missing N atom near the interface of an Al2O3 film on GaN(0001), in GaN, 0.9 Å from interface 2 (GaN (000-1), N face, against Al2O3), 1 Al + 3 Ga neighbours
functional: HSE06 hybrid DFT
remark: one site in one model; one charge is only metastable; this method missed its lab check
energy of the +1/0 transition level relative to the valence-band edge of GaN: 3.43 eV
depth of the (+1/0) level below the GaN conduction band minimum: -0.22 eV
thermodynamic charge-state transition energy (+1/0) measured from the valence band top of amorphous Al2O3: 4.88 eV
depth of the (+1/0) defect level below the conduction band edge of amorphous Al2O3: 0.56 eV
energy of the 0/-1 transition level relative to the valence-band edge of GaN: 3.86 eV
depth of the (0/-1) level below the GaN conduction band minimum: -0.65 eV

O vacancy near the interface of SiO2 on polar GaN surfaces, Ga-face (0001) GaN/a-SiO2 interface 1, site 4.4 Å into the SiO2, bonded to 2 Si
functional: HSE06 hybrid DFT
remark: one site in one model; a metastable level; a nearby site is lower; a lower state of another sort isn't counted; this method missed its lab check
energy of the +1/0 transition level relative to the valence-band edge of GaN: 1.31 eV
depth of the (+1/0) level below the GaN conduction band minimum: 1.90 eV
thermodynamic charge-state transition energy (+1/0) measured from the valence band top of amorphous SiO2: 2.37 eV
depth of the (+1/0) defect level below the conduction band edge of amorphous SiO2: 5.11 eV